r2SCAN+SOC run on 4H(b)-tantalum(IV) selenide, antimony-for-selenium substitution (Sb_Se) (site 2 of 2), 1 in 32 (remark: doubtful: the cells may differ in a second way, such as a distortion that only some of them made, so their differences needn't come from the stated change) finished: density of states within about 0.4 eV of the Fermi level = 0.513 states/eV per atom
HSE06 run on orthorhombic V2TiSi6 in C222, chromium-for-vanadium substitution (Cr_V), 1 in 8 finished: density of states within about 0.4 eV of the Fermi level = 0.256 states/eV per atom
EV93 run on tetragonal La4AsTe7 in P-4m2 (remark: doubtful) finished: density of states within about 0.4 eV of the Fermi level = 0.213 states/eV per atom
MS2 run on tetragonal Pd9PtNb2 in P4/mmm finished: density of states within about 0.4 eV of the Fermi level = 0.484 states/eV per atom
r²SCAN run on tetragonal MnW2B2 in P4/mbm, rhenium-for-manganese substitution (Re_Mn), 1 in 6 (remark: not the ground state) finished: density of states within about 0.4 eV of the Fermi level = 0.369 states/eV per atom, spin polarisation near the Fermi level = -7.03 %, net spin moment of the cell = 11.89 μB, largest spin moment on one atom = 2.485 μB
r2SCAN+SOC run on tetragonal PtLaMgGe2 in I-4m2, neutral germanium vacancy (V_Ge), 25-atom cell finished: density of states within about 0.4 eV of the Fermi level = 0.376 states/eV per atom
PBEsol run on LaPtAs in P63/mmc, neutral La vacancy (site 1 of 2), 36-atom cell finished: density of states within about 0.4 eV of the Fermi level = 0.396 states/eV per atom
optB86b-vdW run on rock-salt tantalum(IV) carbide finished: density of states within about 0.4 eV of the Fermi level = 0.316 states/eV per atom
PBEsol run on orthorhombic RhZrP in Pnma, gold-for-rhodium substitution (Au_Rh), 1 in 8 finished: density of states within about 0.4 eV of the Fermi level = 0.405 states/eV per atom
BLYP run on Hf6Ta2Si2GeC in C2 finished: density of states within about 0.4 eV of the Fermi level = 0.420 states/eV per atom
rev-vdW-DF2 run on monoclinic Y4AsPSe2 in P2/m, neutral antisite selenium on the arsenic sublattice (Se_As), 32-atom cell finished: density of states within about 0.4 eV of the Fermi level = 0.338 states/eV per atom
r²SCAN run on Nb3MoCo8 in P3m1, neutral Nb vacancy (next to 12 Co, 1 Mo and 3 Nb), 36-atom cell finished: density of states within about 0.4 eV of the Fermi level = 1.063 states/eV per atom, spin polarisation near the Fermi level = -29.00 %, net spin moment of the cell = 43.03 μB, largest spin moment on one atom = 1.834 μB